Ag₃AsO₃ (R3c); GGA-PBEsol; electron band mass: 1.15 m₀
Ca4Pb6As6O24BrCl (P-3); r²SCAN; electron band mass: 1.00 m₀
InAl2GaAs2Sb2 (Cm); N12; electron band mass: 0.07 m₀
SrGe₂IBr₅ (Cm); r2SCAN+rVV10 (remark: doubtful); electron band mass: 0.58 m₀
CaPb₂Te₃ (P3̄m1); r²SCAN; electron band mass: 0.20 m₀
GeSbSe3 (R-3); r2SCAN+D3(BJ); electron band mass: 0.12 m₀
Cs2AgCoCl6 (P-3m1); GGA-PBEsol (remark: doubtful); electron band mass: 2.08 m₀
ScTiTaO₆ (P4₂nm); GGA-PBEsol; electron band mass: 1.86 m₀
BiSbSe₃ (Pmn2₁); LDA; electron band mass: 0.31 m₀
AgCNTe (Pnnm); r²SCAN; electron band mass: 0.51 m₀
SrI₂ (strontium diiodide) (R3̄m), freestanding sheet, 1L nanosheet; r2SCAN+D3(BJ); electron band mass: 0.60 m₀
K₂YO₆I (Fm3̄m); GGA-PBEsol; electron band mass: 0.54 m₀
Cd₄SiGeSe₈ (Amm2); r²SCAN; electron band mass: 0.20 m₀
Pb₈Se₃S₃Te₂ (F222); r²SCAN (remark: doubtful); electron band mass: 0.17 m₀
CdAlCl₄ (P1̄); HSE06+D3; electron band mass: 0.74 m₀
SnO2 (P-3m1), sheet, 2 layers; r2SCAN+D3(BJ); electron band mass: 0.31 m₀
BiGaTeO₆ (P312); GGA-PBEsol; electron band mass: 0.51 m₀
Cd₄HgS₅ (Imm2); GGA-PBEsol; electron band mass: 0.08 m₀
Mg₂SbPO₆ (Cmcm); r²SCAN; electron band mass: 0.88 m₀
ScSe₂ (P1̄); SCAN+rVV10; electron band mass: 0.50 m₀
SrGeF6 (Fm-3m); GGA-PBEsol; electron band mass: 0.66 m₀
ZrSHCl (R3m), sheet, 1 layer; HSE06+D3; electron band mass: 2.01 m₀
Hf₃PtS₈ (P2/m), freestanding sheet, layer count 2; HSE12; electron band mass: 0.52 m₀
In3Ga2P3Sb2 (Cm); HISS; electron band mass: 0.08 m₀